Computed values

| Formula | Symmetry | Method | Remark | HfSi$_6$C$_7$–HfGe$_6$C$_7$ mixing energy (Imm2 endmembers as reference) [meV atom⁻¹] |
|---|---|---|---|---|
| HfSi$_3$Ge$_3$C$_7$ | Cm | GFN1-xTB (tight binding) | doubtful: it includes the strain energy of another functional's geometry | -130.0 |